Calculated properties

With HSE06 on r2SCAN geometries, we obtain for a Ga atom (bonded to 5 O; to 4 O without the defect; 3.52 Å from the defect) at an O vacancy holding two H (charge 0; as two H on metals; the missing O was bonded to 2 In and 2 Zn; nearest metals Zn at 1.8 Å, Zn at 2.0 Å, In at 2.2 Å, Ga at 3.4 Å and Ga at 3.5 Å) in a-InGaZnO₄ obtained at a quenching rate of 270 K ps⁻¹ (remark: such values missed their lab check; a learned potential made the glass; includes a lasting rearrangement of the glass; the sign means little, as η is near 1) a quadrupole coupling C_Q of ⁷¹Ga of -14.4 MHz.

With r2SCAN+rVV10, we obtain for an O atom (bonded to C, and to 2 Ru of the surface) of intact adsorbed HCHO on adsorbate-free Ru(0001) (adsorbed at an areal density of 0.99/nm²) a bond length O-C of 1.40 Å, a bond length O-Ru (to the surface) of 2.12 Å and a height above the adsorbate-free surface's top heavy atom of 1.7 Å.

Calculations on an O atom (bonded to 4 Zn; to 1 In and 3 Zn without the defect; 2.23 Å from the defect) at interstitial H (charge -1; as a hydroxyl; nearest metals Zn at 2.4 Å, Zn at 2.5 Å, Zn at 2.5 Å, Zn at 2.5 Å and Zn at 2.6 Å) in amorphous In-Zn oxide (In:Zn = 1:5) with r2SCAN meta-GGA (remark: not checked against measurements; a learned potential made the glass; it may ionize in a larger cell; metals trap two of the electrons, and in HSE06 such forms are almost never as stable as charge +1; without the cell's charged background, about 0.2 eV higher per unit of positive charge; with the core hole its sign may differ) yield an initial-state O 1s binding-energy shift (relative to its element's mean in the defect-free film) of -0.22 eV and an initial-state O 1s binding-energy shift (relative to the same atom without the defect) of 0.01 eV.

Calculations on the gas-phase dissociative electron attachment e⁻ + MoCl4(OiPr) → MoCl3(OiPr)⁻ + Cl with B2GP-PLYP-D3(BJ)//ωB97X-D3(BJ) (remark: not checked against measurements) yield a thermochemical threshold energy at 0 K of 0.38 eV.

Calculations on the reaction Si-O + NH3 → Si-NH2 + H-O of one molecule with one Si-O bond in SiO₂ with an amorphous structure (typical-bond average, N = 3) with PBE0-D3(BJ) on r2SCAN+rVV10 geometries (remark: barely checked against measurements; a learned potential made the glass; probably about 0.2 eV too low, to judge by coupled cluster on molecules) yield a transition-state energy (relative to the free gas and the empty glass) of 1.76 eV.

Calculations on the electron-attachment-induced cleavage of vapor-phase CoH₂ into neutral CoH and the atomic hydrogen anion with ωB97M-V//ωB97X-D3(BJ) (remark: not checked against measurements) yield a thermochemical threshold energy at 0 K of 1.59 eV.

With HSE06-D3//r2SCAN+rVV10, we obtain for NMe3 adsorbed on Si0.5Ge0.5(100)-(2×1), with one H on each dimer atom (molecular adsorption, coverage 0.82 nm⁻²) (remark: not checked against measurements; one random arrangement of the alloy) an adsorption energy (negative if bound) of -0.34 eV.

With r2SCAN meta-GGA, we obtain for Si-terminated fluorite CoSi2(111) under a thin melt-quenched Ru layer (layer of 30 atoms per nm², mean of 2 samples, cut with its top layer 0.77 Å above the next (Co) layer, 147 Å² surface cell) (remark: a learned potential made the layer) a mean Co-Ru bond length between added atoms and the substrate of 2.70 Å and a mean Si-Ru bond length between added atoms and the substrate of 2.54 Å.

Calculations on Ti substituting for Si at the (011) twin boundary in C54 TiSi2 (one antisite atom per 1.13 nm², with a the shortest axis and c the longest) with GGA-PBEsol (remark: not checked against measurements; the fracture surfaces are metastable) yield a Rice-Wang change in the work of separation per antisite atom (negative if embrittling) (antisite atom at its most stable site on either fracture surface) of -0.91 eV.

With GGA-PBEsol, we obtain for a calcium dopant on an aluminum site (Ca_Al) in 2H-aluminum nitride (in the q = -1 charge state) an on-site force constant of Ca (softest direction) of 14.1 eV/Å², an on-site force constant of Ca (intermediate direction) of 17.1 eV/Å² and an on-site force constant of Ca (stiffest direction) of 17.1 eV/Å².

With HSE06 on r2SCAN geometries, we obtain for an O atom (bonded to 3 Ga; 3.67 Å from the defect) at interstitial H (charge -1; as a hydroxyl; nearest metals Ga at 2.4 Å, Ga at 2.6 Å, Ga at 2.7 Å, Ga at 2.8 Å and Ga at 2.9 Å) in glassy Ga₂O₃ (remark: such values missed their lab check; a learned potential made the glass; metals trap two of the electrons, and in HSE06 such forms are almost never as stable as charge +1; includes a lasting rearrangement of the glass) a quadrupole coupling C_Q of ¹⁷O of 5.25 MHz.

With GGA-PBEsol, we obtain for NiAs-type rhodium monotelluride a lattice constant a of 4.009 Å and a lattice constant c of 5.602 Å. In experiments on RhTe (P63/mmc), a = 3.99 Å (NiAs type).

Calculations on an O atom (bonded to 1 Ga and 2 Zn; 3.58 Å from the defect) at an O vacancy (charge 0; the missing O was bonded to 1 In and 3 Zn; nearest metals Zn at 1.5 Å, Zn at 1.7 Å, In at 1.9 Å, Zn at 2.5 Å and Zn at 3.6 Å) in amorphous In-Ga-Zn oxide (In:Ga:Zn = 1:1:4) with r2SCAN meta-GGA (remark: such values missed their lab check; a learned potential made the glass; the sign means little, as η is near 1) yield a quadrupole coupling C_Q of ¹⁷O of -4.68 MHz and a field-gradient asymmetry η of 0.98.

Calculations on Ti dissolved in cubic zirconium nitride (ZrN) (Fm3̄m) (rich limits from the elemental reference phases or the onset of spontaneous vacancy formation, neglecting secondary compound phases) with PBEsol on r2SCAN geometries (remark: not checked against measurements) yield an equilibrium activation energy of diffusion as an interstitial, from its most stable site (Zr-rich) of 8.79 eV and an equilibrium activation energy of diffusion as an interstitial, from its most stable site (N-rich) of 11.76 eV.

Calculations on the gas-phase reaction Cu(thd)2 + H2 → CuH(thd) + Hthd (thd: 2,2,6,6-tetramethyl-3,5-heptanedionato) with ωB97M(2)//PBE0-D3(BJ) (remark: not checked against measurements) yield a reaction enthalpy at 298 K of 142.5 kJ/mol.

Calculations on a single Au adatom on a free monolayer of MoS2, with one top S in 16 missing (no chemical reaction with the support) with HSE06+D3(BJ)//r2SCAN+rVV10 (remark: the same calculation in r2SCAN+rVV10 missed its lab check) yield a binding energy against the free atom (positive if bound) of 3.40 eV.

With scalar-relativistic CCSD(T), we obtain for an isolated N⁰–Cd⁰ atom pair (lowest potential curve found, separated-atom asymptote set to zero) (remark: not checked against measurements) an interaction energy (1 Å apart) of 51.80 eV, an interaction energy (1.1 Å apart) of 33.17 eV, an interaction energy (1.2 Å apart) of 21.27 eV, an interaction energy (1.3 Å apart) of 13.56 eV, an interaction energy (1.4 Å apart) of 8.546 eV and an interaction energy (1.5 Å apart) of 5.325 eV.

Calculations on the initial uptake of MoO2Cl2 after the inhibitor butanal (100 Pa; a layer with a one-molecule gap in each cell wherever it stays) on clean W(110) surface versus an a-HfO₂ surface with 6.7 OH groups per nm² (precursor pressure of 10 Pa) with transition-state theory on r2SCAN+rVV10 (no better than guessing on published processes) (remark: this method missed its lab check on sticking probabilities; first steps on ideal surfaces, not a film's selectivity; one patch of a glass that a learned potential made; this approach missed its lab check on selectivity; uptake on HfO2 is rough; uptake on W(110) may be too high) yield a log10 of the uptake rate on W(110) over that on HfO2 (250 °C) of 0.0, a log10 of the uptake rate on W(110) over that on HfO2 (400 °C) of 0.0 and a log10 of the uptake rate on W(110) over that on HfO2 (550 °C) of 0.0.

With r2SCAN on r2SCAN+rVV10 geometries, we obtain for yttrium replacing hafnium paired with a vacancy of oxygen at the 180-degree domain wall on (100) in polar orthorhombic (Pca21) HfO₂ (with the tetragonal pattern reversed and the polar layers in register, charge +1, defect at (0, 0, 0) and (-0.25, -0.25, 0.25) of the non-polar parent's cell, 3-fold O site, one defect per 51 Å² of wall, wall moving with oxygen crossing the cation plane) (remark: not checked against measurements; the wall slides freely from some places; uncorrected for its images' field, which can attract the wall) a highest overall climb for the wall to pass the defect (easier direction) of 1.304 eV and a highest overall climb for the wall to pass the defect (harder direction) of 1.365 eV.

With r2SCAN meta-GGA, we obtain for Sn at the coincidence interface of Mo(110) with Ti-terminated TiN(111) (one solute atom per 0.98 nm², matched at 14:13 surface cells, rotated by 0.8°, TiN strained by 0.2% and -2.7%) (remark: not checked against measurements; an idealized interface, with no sites tried inside the TiN) a segregation energy from a substitutional site in bulk Mo (negative if bound) (most stable site) of -0.75 eV.

With a collision-limit estimate on CCSD(T)//PBE0-D3(BJ), we obtain for the gas-phase reaction AlEt3(py) → AlEt3 + pyridine (py: pyridine) (remark: not checked against measurements) a log10 of an upper bound on the high-pressure rate constant in s⁻¹ (200 °C) of 5.8, a log10 of an upper bound on the high-pressure rate constant in s⁻¹ (300 °C) of 8.0 and a log10 of an upper bound on the high-pressure rate constant in s⁻¹ (400 °C) of 9.5.

Calculations on a free-standing (101) slab of nonpolar orthorhombic (Pbcn) ZrO₂ with 5 cation layers (clean slab, indexed to a 5.0 × 5.6 × 5.2 Å bulk cell) with HSE06 on r2SCAN+rVV10 geometries (remark: not checked against measurements) yield an energy of the crystal that it was cut from relative to the bulk monoclinic (P21/c) phase of 112.1 meV per cation.

Calculations on Pca2₁ Hf₀.₅Zr₀.₅O₂ with 6.25% Ce on the cation sites (film constrained in plane to the (111) net of the polar phase, biaxially strained by 0%, own lowest-energy orientation, alloy modeled by one Hf₁₅Zr₁₅Ce₂O₆₄ SQS) with r2SCAN+rVV10 (remark: not checked against measurements) yield a calculated band gap (counting any defect levels) of 2.37 eV.

Calculations on a free-standing (111) slab of monoclinic (P21/c) Hf₀.₅Zr₀.₅O₂ with 5 cation layers (Hf/Zr alternating plane by plane, after adsorption of 4 H₂O per side per 49 Å² cell) with r2SCAN on r2SCAN+rVV10 geometries (remark: the same calculation in r2SCAN+rVV10 missed its lab check) yield a surface energy (mean of both faces, relative to the crystal and free H2O at 0 K) of -0.19 J/m2 and an energy change from the bare film (per H2O taken up, negative if favorable) of -1.225 eV.

Calculations on an O atom (bonded to 3 Ga; 2.86 Å from the defect) at an O vacancy (charge +2; the missing O was bonded to 1 In and 2 Ga; nearest metals In at 2.2 Å, Ga at 3.0 Å, Ga at 3.0 Å, Zn at 3.1 Å and Ga at 3.4 Å) in In-Ga-Zn oxide (amorphous, 1:1:2 metal atomic ratio) with HSE06 on r2SCAN geometries (remark: such values missed their lab check; a learned potential made the glass) yield a quadrupole coupling C_Q of ¹⁷O of 5.76 MHz.

With rev-vdW-DF2 on r2SCAN+rVV10 geometries, we obtain for one Ar atom in silicon oxycarbide (amorphous, 9 at% C, 0 at% H, model formula Si₄₂C₁₀O₆₄) (lowest-energy site in one cell, centered 3.38 Å from the nearest atom of the pristine glass, shortest contact Ar–O 3.39 Å) (remark: not checked against measurements; the glass is a bond-switching model) a solution energy (from the free gas, negative if bound) of -0.27 eV.

Calculations on Cu on Hf's site in monoclinic HfO2 (P21/c) (in its lowest form at each charge) with r2SCAN meta-GGA (remark: the spin is unsure; not checked against measurements) yield a transition level above valence band (-1/-2) of 1.31 eV, a pressure coefficient of the transition level's height above the valence band (-1/-2) of 27 meV/GPa and a pressure coefficient of the transition level's depth below the conduction band (-1/-2) of -22 meV/GPa.

Calculations on Si on Ca's site paired with one Ca vacancy in CaSi2 (R-3m) with r2SCAN meta-GGA (remark: not checked against measurements) yield a binding energy (positive if they attract) (Ca vacancy and Si on Ca's site) of 0.18 eV.

With GGA-PBEsol, we obtain for boron at the Σ3 (112)[11̄0] symmetric tilt grain boundary in fcc iridium (one segregated atom for every 0.72 nm² of boundary) (remark: only its sign in r2SCAN was checked against measurements) a Rice-Wang change in the work of separation per solute atom (negative if embrittling) (solute at its most stable site on either fracture surface) of -0.35 eV.

With HSE06 hybrid DFT, we obtain for wurtzite GaN with 4.17% La on the cation sublattice (relaxed lattice parameters and positions (zero stress), one Ga₄₆La₂N₄₈ SQS, no configurational averaging) (remark: not checked against measurements) a longitudinal sound speed along c at open circuit of 7.79 km/s.

With r2SCAN-D4//PBE0-D3(BJ), we obtain for the gas-phase reaction TiCl3Br → TiCl2Br + Cl a bond dissociation enthalpy at 298 K of 404.3 kJ/mol.

With RPBE ΔSCF on r2SCAN+rVV10 geometries, we obtain for a Cl atom (bonded to 3 Mo of the surface; one of 2 alike) of reacted TiCl4 (split into Cl2Ti (on Mo and O) and 2 × Cl (on Mo)) on Mo(110), with half a layer of O in threefold hollows (2×1) (coverage 0.89 per nm²) (remark: not checked against measurements; other products may be lower) a core-level Cl 2p3/2 binding-energy shift (relative to Cl bonded to Ti in gaseous TiCl4, after adding the adsorbate-free surface's work function) of -2.07 eV.